DFT results

Within r2SCAN on r2SCAN+rVV10 geometries, a B atom (in B2H4; bonded to 4 H and B) of reacted B2H6 (split into B2H4 (on Ir and O) and 2 × H (on Ir)) on Ir(111)-(2×2)-O (θ = 1/4, fcc sites) (coverage 0.98 per nm²) (remark: other products may be lower) is found to have a Q_Bader of B (ground state) of 1.77 e, a Bader charge on B in the core-hole state, including the charge of the hole of -0.22 e and a Bader electrons gained by the adsorbate upon core-hole creation (overestimates the charge transfer) of 0.56.
A B atom (bonded to 3 Cl, and to N of the surface) of intact adsorbed BCl3 on bare TiN (100) substrate (coverage 0.86 per nm²) was studied in r2SCAN on r2SCAN+rVV10 geometries, where its Q_Bader of B (ground state) equals 2.04 e, its Bader charge on B in the core-hole state, including the charge of the hole equals 0.69 e and its Bader electrons gained by the adsorbate upon core-hole creation (overestimates the charge transfer) equals 1.21.
Within r2SCAN on r2SCAN+rVV10 geometries, a B atom (in BCl2; bonded to 2 Cl, and to F of the surface) of reacted BCl3 (split into BCl2F (with F from the slab, with no bond to the surface) and Cl (on Si)) on Si(100)-(2×1) with two F atoms per dimer, one at each end (coverage 0.85 per nm²) (remark: other products may be lower) is found to have a Q_Bader of B (ground state) of 2.21 e.
The C_N defect in c-BN (charge -1, atom: B with 1 C at 1.55 Å and 3 N at 1.59 Å, 1.6 Å from the defect) was studied in r2SCAN, where its QTAIM atomic charge of B in the ground state equals 2.09 e and its change in B Bader charge relative to the perfect crystal equals -0.10 e.
Within r2SCAN on r2SCAN+rVV10 geometries, a B atom (bonded to 3 F, and to O of the surface) of intact adsorbed BF3 on 4H-SiC(0001) surface whose top silicon atoms each carry one chemisorbed OH (coverage 1.02 per nm²) (remark: an idealized termination) is found to have a Q_Bader of B (ground state) of 2.46 e, a Bader charge on B in the core-hole state, including the charge of the hole of 2.33 e and a Bader electrons gained by the adsorbate upon core-hole creation (overestimates the charge transfer) of 0.40.
The B–vacancy complex in Cu (Fm-3m, cubic) (B next to 12 Cu) was studied in r2SCAN, where its B Bader charge equals -0.34 e and its Bader atomic volume of boron equals 10.3 Å³.
Within r2SCAN on r2SCAN+rVV10 geometries, a B atom (bonded to 3 H, and to 2 Ru and Al of the surface) of intact adsorbed BH3 on bare RuAl(110) (coverage 1.00 per nm²) (remark: partly dissociated, with a bond stretched by over 18%) is found to have a Q_Bader of B (ground state) of 0.84 e, a Bader charge on B in the core-hole state, including the charge of the hole of -0.56 e and a Bader electrons gained by the adsorbate upon core-hole creation (overestimates the charge transfer) of 1.11.